| crystal | space group | method | incompressibility [GPa] |
|---|---|---|---|
| Ti2GaSb3 | P-4m2 | DFT-r2SCAN | 98 |